First-principles data

We ran rSCAN on Ni4Sn3Si in Pm (+1.5% biaxial strain in the (010) plane) and found that its calculated band gap is 0.00 eV.

We ran revPBE on HgCdSSe in Pmm2 and found that its min. optical phonon freq. at Γ (imag. as negative) is 29.13 cm^-1.

We ran hybrid DFT (HSE06) on an atomically thin sheet of Bi$_{2}$Te$_{3}$ (dibismuth tritelluride) and found that its calculated minimum direct band gap is 1.718 eV.

When Al$_{2}$TaNbO$_{8}$ in Imm2 is calculated with DFT (PBE), the calculated minimum direct band gap is 2.285 eV.

We ran HSEsol on an atomically thin sheet of BN (boron nitride) and found that its calculated minimum direct band gap is 6.091 eV.

We ran DFT (PBE) on NaTlSb$_{2}$Se$_{4}$ in C2/m (+2% uniaxial strain along [001], other dimensions held) and found that its strain energy per atom is 1.922 meV per atom and its uniaxial stress (+ tensile, − compressive) is 1.035 GPa.

We ran DFT (PBEsol) on a sheet of TaS2 and found that its average DOS within approximately ±0.2 eV of the Fermi level is 0.494 states/eV per atom and its mean 2D Young's modulus is 101.4 N/m.

When Pb$_{4}$S$_{2}$SeTe in Pm (+1.5% biaxial strain in the (100) plane) is calculated with rev-vdW-DF2, the cell volume per atom is 30.1 Å^3/atom.